DFT results

| crystal | theory | remark | result |
|---|---|---|---|
| cubic NiAl(110)/antifluorite K$_2$Te(110) interface | r²SCAN+rVV10 | this method failed a lab check: work of separation | work of interfacial separation 0.63 J/m^2 |
| B32 LiGa(111)/hexagonal NbSi$_2$(0001) interface | r²SCAN+rVV10 | - | work of interfacial separation 1.36 J/m^2; shortest nearest-neighbour distance across the interface 2.40 angstrom; Φ(LiGa) − Φ(NbSi$_2$) -1.29 eV |